First-principles data

Within transition-state theory on r2SCAN+rVV10 (no better than guessing on published processes), the initial uptake of tetrakis(ethylmethylamido)hafnium after the inhibitor 3-hexyne (100 Pa; a full layer wherever it stays) on pristine W(110) compared to a-SiO2 with a surface OH density of 4.1 per nm² (precursor at 10 Pa) (remark: this method missed its lab check on sticking probabilities; first steps on ideal surfaces, not a film's selectivity; one patch of a glass that a learned potential made; the slab has a lower form; this approach missed its lab check on selectivity; uptake on SiO2 may be too high; uptake on W(110) is rough) is found to have a log10 of the ratio of the uptake rate on W(110) to that on SiO2 at 150 °C of -24.4, a log10 of the ratio of the uptake rate on W(110) to that on SiO2 at 250 °C of -21.9 and a log10 of the ratio of the uptake rate on W(110) to that on SiO2 at 350 °C of -20.1.